DFT results

At the PBE+D3(BJ) level, rhombohedral InGaSe2 [R3m] shows a C13 of 11.90 GPa, a C33 of 35.25 GPa and a C44 of 11.12 GPa.
At the LDA level, rhombohedral Al4AsSb3 [R3m] shows a C13 of 31.05 GPa, a C33 of 118.5 GPa, a C44 of 30.17 GPa, a Poisson's ratio (Hill) of 0.260, a Vickers hardness (empirical model) of 5.143 GPa and a vL (polycrystal) of 4.977 km s⁻¹.
According to LDA, tetragonal Li5AlN2Te [P4/mmm] has a C13 of 21.38 GPa, a C33 of 169.8 GPa and a C44 of 18.17 GPa.
According to GGA-PBE, trigonal Cd2ZnSeTe2 [P3m1] has a C13 of 27.86 GPa, a C33 of 71.01 GPa, a C44 of 11.60 GPa, a Poisson's ratio (Hill) of 0.344, a vL (polycrystal) of 3.364 km s⁻¹ and a polycrystalline transverse sound velocity of 1.641 km s⁻¹.
According to vdW-DF-C09, rhombohedral magnesium germanium nitride (MgGeN2) [R-3m] has a C13 of 44.90 GPa, a C33 of 411.3 GPa, a C44 of 134.6 GPa, a Poisson's ratio (Hill) of 0.171, a vL (polycrystal) of 8.586 km s⁻¹ and a polycrystalline transverse sound velocity of 5.410 km s⁻¹.
According to GGA-PBEsol, rhombohedral B4AlNAs4 [R3m] has a C13 of 46.71 GPa, a C33 of 339.6 GPa, a C44 of 93.73 GPa, a Poisson's ratio (Hill) of 0.184, a vL (polycrystal) of 7.853 km s⁻¹ and a polycrystalline transverse sound velocity of 4.887 km s⁻¹.
At the GGA-PBEsol level, rhombohedral InGa3Al2P6 [R3] shows a C13 of 39.79 GPa, a C33 of 173.2 GPa and a C44 of 36.52 GPa.
At the optB88-vdW level, tetragonal NbMo2 [I4/mmm] shows a C13 of 149.2 GPa, a C33 of 396.0 GPa, a C44 of 79.16 GPa, a Poisson's ratio (Hill) of 0.320, a vL (polycrystal) of 6.158 km s⁻¹ and a polycrystalline transverse sound velocity of 3.167 km s⁻¹.
At the PBE+D4 level, Al2AsSb [P3m1] shows a C13 of 28.90 GPa, a C33 of 131.1 GPa, a C44 of 26.98 GPa, a Poisson's ratio (Hill) of 0.266, a Vickers hardness (empirical model) of 5.085 GPa and a vL (polycrystal) of 5.136 km s⁻¹.
At the GGA-PBEsol level, tetragonal PbSiS4 [I-4] shows a C13 of 17.69 GPa, a C33 of 30.65 GPa and a C44 of 17.04 GPa.
At the optB88-vdW level, 1T-TiSSe [P3m1] shows a C13 of 12.75 GPa, a C33 of 41.99 GPa, a C44 of 12.12 GPa and a Poisson's ratio (Hill) of 0.235.
At the GGA-PBEsol level, rhombohedral ScGa2AlSe6 [R3] shows a C13 of 49.12 GPa, a C33 of 114.9 GPa, a C44 of 18.33 GPa, a Poisson's ratio (Hill) of 0.373, a vL (polycrystal) of 4.380 km s⁻¹ and a polycrystalline transverse sound velocity of 1.971 km s⁻¹.
According to GGA-PBEsol, tetragonal NbVC2 [P4/mmm] has a C13 of 125.5 GPa, a C33 of 698.0 GPa, a C44 of 181.4 GPa, a Poisson's ratio (Hill) of 0.221, a vL (polycrystal) of 9.323 km s⁻¹ and a polycrystalline transverse sound velocity of 5.581 km s⁻¹.
At the GGA-PBE level, tetragonal LuSH [P4/nmm] shows a C13 of 55.38 GPa, a C33 of 123.8 GPa, a C44 of 56.40 GPa, a Poisson's ratio (Hill) of 0.230, a vL (polycrystal) of 4.639 km s⁻¹ and a polycrystalline transverse sound velocity of 2.748 km s⁻¹.
According to GGA-PBEsol, tetragonal ZnLa2O4 [I4/mmm] has a C13 of 109.7 GPa, a C33 of 274.6 GPa, a C44 of 51.97 GPa, a Poisson's ratio (Hill) of 0.323, a vL (polycrystal) of 5.747 km s⁻¹ and a polycrystalline transverse sound velocity of 2.936 km s⁻¹.
According to GFN1-xTB (tight binding), trigonal SnSi5C6 [P3m1] has a C13 of 82.41 GPa, a C33 of 425.4 GPa and a C44 of 96.85 GPa.
According to LDA, Al4TeSe2S [R3m] has a C13 of 10.79 GPa, a C33 of 33.49 GPa, a C44 of 9.39 GPa and a Poisson's ratio (Hill) of 0.244.
At the GGA-PBEsol level, MgZnGe2O6 [R3] shows a C13 of 88.25 GPa, a C33 of 270.6 GPa, a C44 of 55.64 GPa, a Poisson's ratio (Hill) of 0.303, a vL (polycrystal) of 7.148 km s⁻¹ and a polycrystalline transverse sound velocity of 3.803 km s⁻¹.
At the GGA-PBEsol level, CuIr [P4/mmm] shows a C13 of 228.3 GPa, a C33 of 267.5 GPa, a C44 of 118.9 GPa, an intraband plasma frequency ωp (isotropic average) of 7.507 eV, a Drude ħω_p (ab-plane component) of 8.059 eV and a ħω_p,c of 6.258 eV.
According to PBE+D4, tetragonal ZnHgS2 [P-4m2] has a C13 of 58.51 GPa, a C33 of 85.82 GPa, a C44 of 29.76 GPa, a Poisson's ratio (Hill) of 0.356, a vL (polycrystal) of 3.944 km s⁻¹ and a polycrystalline transverse sound velocity of 1.865 km s⁻¹.
According to PBE+D3(BJ), 3R-niobium disulfide [R3m] has a C13 of 10.75 GPa, a C33 of 63.24 GPa, a C44 of 12.86 GPa and a Poisson's ratio (Hill) of 0.264.
At the GGA-PBEsol level, trigonal NbMoN2 [P-3m1] shows a C13 of 206.0 GPa, a C33 of 818.0 GPa and a C44 of 284.4 GPa.
At the LDA level, LiAlS2 [R-3m] shows a C13 of 26.21 GPa, a C33 of 111.0 GPa, a C44 of 39.10 GPa, a Poisson's ratio (Hill) of 0.204, a vL (polycrystal) of 7.236 km s⁻¹ and a polycrystalline transverse sound velocity of 4.412 km s⁻¹.
At the GGA-PBEsol level, trigonal NbTaN2 [P-3m1] shows a C13 of 162.7 GPa, a C33 of 828.2 GPa, a C44 of 284.5 GPa, an intraband plasma frequency ωp (isotropic average) of 4.568 eV, a Drude ħω_p (ab-plane component) of 4.737 eV and a ħω_p,c of 4.208 eV.